First-principles data

crystal  space group  method  remark  result
C<sub>12</sub>H<sub>20</sub>Cl<sub>2</sub>PdS<sub>2</sub>  P-1, No. 2  r2SCAN+rVV10  -  formation energy from the elements -0.19 eV atom⁻¹
AuNb<sub>5</sub>Ta<sub>4</sub>  P4/mmm, No. 123  r2SCAN  metallic, and in good metals electrons carry most of the heat  B/G ratio 4.12; P-wave velocity V<sub>P</sub> 4.43 km/s; transverse wave speed c<sub>T</sub> 1.90 km/s; Debye sound velocity v<sub>D</sub> 2.14 km/s; θ<sub>D</sub> 244 K; minimal lattice thermal conductivity (k<sub>min</sub>) 0.67 W m-1 K-1